Crystal; Case; Method; Remark; Result
EtI adsorbed on α-cristobalite SiO2(101) with 4.9 single silanols per nm²; coverage 0.61 per nm², intact; r2SCAN+rVV10; this method missed its lab check; E_ad (negative values indicate attraction to the surface) -0.51 eV
HBr/TiSi(210) (Si termination, lattice parameters b < c < a); -; rev-vdW-DF2; this method missed its lab check; adsorption energy, with more negative values meaning stronger binding -0.53 eV